Computed values

According to PBEsol, LaInC (P4/nmm) (lattice fixed to that of LaInO) has a Drude plasma energy (mean over directions) of 4.922 eV, a Drude plasma energy (in the basal plane) of 5.826 eV, a Drude plasma energy (along c) of 2.190 eV, a resistivity times mean free path, ρλ (mean over directions) of 10.74 10⁻¹⁶ Ω m², a resistivity times mean free path, ρλ (in the basal plane) of 7.943 10⁻¹⁶ Ω m² and a resistivity times mean free path, ρλ (along c) of 36.19 10⁻¹⁶ Ω m².
At the r2SCAN level, Ga₂TeSe (R-3m) (applied [11-20]–[1-100] shear of +1.5%) (remark: doubtful: the differences between the cells may be largely numerical noise or rounding) shows a Drude plasma energy (mean over directions) of 7.236 eV and a resistivity times mean free path, ρλ (mean over directions) of 10.50 10⁻¹⁶ Ω m².
At the PBEsol level, AuCu₄In (F-43m) shows a Drude plasma energy (mean over directions) of 6.931 eV, a resistivity times mean free path, ρλ (mean over directions) of 9.204 10⁻¹⁶ Ω m², a Poisson's ratio (Hill average) of 0.361, a longitudinal speed of sound in a polycrystal of 4.167 km/s, a transverse speed of sound in a polycrystal of 1.941 km/s and an elastic Debye temperature of 271.3 K.
At the PBEsol level, AgCu₅ (P-62m) (lattice fixed to that of AgZn₅) (remark: doubtful: a control may not isolate what it is meant to, or may not be quite as described) shows a Drude plasma energy (mean over directions) of 7.460 eV, a Drude plasma energy (in the basal plane) of 7.467 eV, a Drude plasma energy (along c) of 7.444 eV, a resistivity times mean free path, ρλ (mean over directions) of 8.367 10⁻¹⁶ Ω m², a resistivity times mean free path, ρλ (in the basal plane) of 8.121 10⁻¹⁶ Ω m² and a resistivity times mean free path, ρλ (along c) of 8.906 10⁻¹⁶ Ω m².
According to PBEsol, CaPt4Ag (F-43m) has a Drude plasma energy (mean over directions) of 4.431 eV, a resistivity times mean free path, ρλ (mean over directions) of 13.66 10⁻¹⁶ Ω m², a Poisson's ratio (Hill average) of 0.311, a longitudinal speed of sound in a polycrystal of 4.299 km/s, a transverse speed of sound in a polycrystal of 2.251 km/s and an elastic Debye temperature of 288.8 K.
According to r2SCAN, TiNbGe (Pmm2) (remark: doubtful) has a Drude plasma energy (mean over directions) of 3.389 eV.
At the PBEsol level, LaYCu₂ (Fm-3m) shows a Drude plasma energy (mean over directions) of 4.799 eV, a resistivity times mean free path, ρλ (mean over directions) of 11.63 10⁻¹⁶ Ω m², a Poisson's ratio (Hill average) of 0.323, a longitudinal speed of sound in a polycrystal of 3.924 km/s, a transverse speed of sound in a polycrystal of 2.005 km/s and an elastic Debye temperature of 239.6 K.
At the r2SCAN level, AgAl₅ (Pmmm) shows a Drude plasma energy (mean over directions) of 9.464 eV and a resistivity times mean free path, ρλ (mean over directions) of 7.125 10⁻¹⁶ Ω m².